| Crystal | Space group | Case | Theory | Result |
|---|---|---|---|---|
| YZrCoNiAl | Pmm2 | 1 + 1 superlattice | PET-OMat-S (machine-learned potential) | G_H 30.70 GPa; modulus of elasticity (Hill average) 84.27 GPa; Poisson's ratio (Voigt–Reuss–Hill average) 0.372; polycrystalline P-wave velocity 4.927 km s⁻¹; transverse acoustic velocity v_T in polycrystalline form 2.222 km s⁻¹; Debye temperature Θ_D from the average sound velocity 288.2 K |
| LuHfMnNi2 | Pmmm | 1 + 1 superlattice | DFT (r2SCAN) | magnetic moment 0.7 Bohr magnetons per atom |